According to SCAN+rVV10, an atomically thin sheet of trigonal Ni2Al2Se5 in P-3m1, #164 (1-layer-thick film) (remark: not the ground state; doubtful) has a density of states within about 0.2 eV of the Fermi level of 0.383 states/eV per atom.

According to DFT-LDA, Pb substituting for Sc in CrB-type ScSi in Cmcm (1 in 14) (remark: doubtful: it includes the strain energy of another functional's geometry) has a substitution energy of 3.50 eV.

According to DFT (PBEsol), Cd substituting for Ca in CaF2 in Fm-3m (1 in 16) has a substitution energy of 5.38 eV.

At the DFT (r2SCAN) level, a hexagonal YScCS(11-20) slab in P63mc, #186 (7.1 Å thick film) shows an ionization energy of 3.73 eV.

At the r2SCAN+SOC level, a neutral V(Ge) center (site 2 of 2) in rhombohedral Sc2Ge2Te5 in R3m, #160 (supercell size: 36 atoms, reference: pure elements) (remark: doubtful: it includes the strain energy of another functional's geometry) shows a formation energy of 0.17 eV.

At the mBEEF level, an Al(O) center in rhombohedral LiLa2FeO6 in R-3, #148 (1 in every 24 substituted) (remark: not the ground state) shows a net spin moment of the cell of 17 μB and a largest spin moment on one atom of 4.040 μB.

According to DFT (r2SCAN), a neutral H(i) center in hexagonal ScCu3Ga2 in P63/mmc, #194 (36-site supercell) has a density of states within about 0.4 eV of the Fermi level of 0.327 states/eV per atom.

At the BEEF-vdW level, monoclinic Sr2Pd6Ga in C2/m, #12 shows a formation energy of -0.62 eV/atom.

When KO (Cmce) is measured, the formation enthalpy is -494.1 kJ/mol for K2O2 (298.15 K). At the DFT (r2SCAN) level, orthorhombic potassium peroxide (KO) in Cmce, #64 shows a formation energy of -1.18 eV/atom.

At the DFT (PBEsol) level, a neutral S(i) center in triclinic Pb6SSe4Te in P1, #1 (supercell size: 36 atoms, reference: pure elements) shows a formation energy of 0.88 eV.

According to hybrid DFT (HSE06), a cubic ScZrRuCo(110) slab in F-43m, #216 (6.7 Å thick film) has a work function of 4.11 eV.

According to DFT (PBEsol), hexagonal Mg3Y3PtPd2 in P-62m, #189 has a bulk modulus of 82 GPa.